First-principles data

Formula, Symmetry, Theory, Remark, Formation energy from the elements [eV/atom]
TiSnSe₄, "P2/c, no. 13", DFT-LDA, -, -0.69
BaCaPb4, Pnma, MS-PBEl, doubtful: it includes the strain energy of another functional's geometry, -0.44
Ni₃Pt, "P6₃/mmc, no. 194", r2SCAN+rVV10, doubtful: it includes the strain energy of another functional's geometry, -0.06
Zr₂Ag₂InSn₃, "Fmmm, no. 69", DFT-LDA, doubtful: it includes the strain energy of another functional's geometry, -0.31
Hf₃ZrMn₄Rh₄Ge₄, "P4̄3m, no. 215", HSE06 hybrid DFT, -, -0.33
Sc₄Ru₃Ga, "R3̄m, no. 166", SevenNet-l3i5 (machine-learned potential), -, -0.61
Co4Ni, Immm, GAM, doubtful: it includes the strain energy of another functional's geometry, 0.04
Ca₂LaYGa₄SiGe₃, "Cm, no. 8", DFT (PBEsol), -, -0.62